First-principles data

r2SCAN molecular dynamics run on slab of Si(100)-(2×1) with each dimer atom capped by one Cl and 3.4 caps per nm² subsequently exchanged for F, recoil ejection of SiF from the surface, SiF recoiling as a unit along the outward normal, bound to the surface by 3 Si–Si bonds, its Si initially 1.93 Å below the uppermost atom, 1.18 nm² supercell at 0 K (remark: this method missed its lab check on differences between elements' cohesive energies; the threshold for a recoil of one of its atoms alone could be quite different) finished: threshold recoil energy = 7.88 eV, ratio of the threshold recoil energy to the frozen-atom removal energy = 1.25